Computed values

Calculations on monoclinic Sn2Si3Ge [Cm, #8] with GGA-PBE yield an excess enthalpy over a mechanical mixture of C2/m SnSi2 and C2/m SnGe2 of 8.787 meV atom⁻¹.